Calculations on Be4CdS5 in I-4m2 with SevenNet-0 (machine-learned potential) yield a formation energy per atom of -0.93 eV atom⁻¹.

With PBEsol, we obtain for HfTiSi4 in F222 (remark: doubtful: it includes the strain energy of another functional's geometry) a formation energy per atom of -0.61 eV atom⁻¹.

With PET-OMAD-S (machine-learned potential), we obtain for GaInP2 in P3m1 a formation energy per atom of -0.27 eV atom⁻¹.

Calculations on InAl2P3 in P3m1 with LDA yield a formation energy per atom of 0.03 eV atom⁻¹.

Calculations on In2GaSb3 in Cm with PBEsol yield a formation energy per atom of -0.08 eV atom⁻¹.

Calculations on LuScO2Br2 in P4mm with revPBE (remark: doubtful: it includes the strain energy of another functional's geometry) yield a formation energy per atom of -2.62 eV atom⁻¹.

With rVV10, we obtain for AlPd6Au in P4/mmm (remark: doubtful: it includes the strain energy of another functional's geometry) a formation energy per atom of -0.28 eV atom⁻¹.

Calculations on WMoGe2Si2 in Amm2 with MACE-MPA-0 (machine-learned potential) yield a formation energy per atom of -0.22 eV atom⁻¹.